According to r2SCAN meta-GGA, cubic Mn₃GeH in Pm3̄m, No. 221 has a calculated density of 6.96 g/cm³, a formation energy ΔE_cp relative to the most competing phases of -13 meV/atom, a crystal binding energy relative to isolated atoms of 3.32 eV per atom and an electronic density of states at the Fermi level N(E_F) of 0.36 per eV per atom.
At the GGA-PBE level, cubic manganese tungsten oxide in F4̄3m, No. 216 shows a maximum local moment m_max of 3.83 μ_B, a saturation magnetization of 0.00 T and an energy advantage of parallel spin alignment over the best alternative arrangement of -27 meV per magnetic atom. Experiment gives MnWO4 (P2/c) an ordered moment of 4.42 μB (for Mn).
At the HSE06 hybrid DFT level, orthorhombic BaFeO₃ in Cmcm, No. 63 shows an E_g^HSE06 of 2.15 eV.
According to GGA-PBE, cubic rubidium nickel trichloride in Pm3̄m, No. 221 has a total magnetic moment per atom of 0.00 Bohr magnetons per atom.